DFT results

crystal; system; method; remark; result
amorphous Ga₂O₃; "Ga atom (bonded to 6 O; 2.43 Å from the defect) at interstitial H (charge +1; as a hydroxyl; nearest metals Ga at 2.4 Å, Ga at 2.4 Å, Ga at 2.5 Å, Ga at 2.5 Å and Ga at 2.6 Å)"; DFT (r2SCAN); "such values missed their lab check; a learned potential made the glass"; "quadrupole interaction constant C_Q of the ⁷¹Ga nucleus -18.4 MHz; electric field gradient asymmetry parameter 0.79"
In-Ga-O in the amorphous phase (In:Ga at. ratio 1:2); Ga atom (bonded to 4 O at 1.82 to 1.87 Å), defect-free, quenched sample 6; r2SCAN with semicore states; "such values missed their lab check; a learned potential made the glass"; quadrupole interaction constant C_Q of the ⁷¹Ga nucleus -20.9 MHz
Ga-Zn-O in the amorphous phase (Ga:Zn at. ratio 2:1); "Ga atom (bonded to 4 O; 3.79 Å from the defect) at an O vacancy (charge +2; the missing O was bonded to 2 Ga and 1 Zn; nearest metals Zn at 2.2 Å, Ga at 2.7 Å, Ga at 3.3 Å, Ga at 3.5 Å and Zn at 3.5 Å)"; LAK on r2SCAN geometries; "such values missed their lab check; a learned potential made the glass"; quadrupole interaction constant C_Q of the ⁷¹Ga nucleus 22.2 MHz
Ga-Zn-O in the amorphous phase (Ga:Zn at. ratio 5:1); Ga atom (bonded to 5 O at 1.86 to 2.13 Å), defect-free, quenched sample 6; r2SCAN with semicore states; "such values missed their lab check; a learned potential made the glass"; quadrupole interaction constant C_Q of the ⁷¹Ga nucleus -21.2 MHz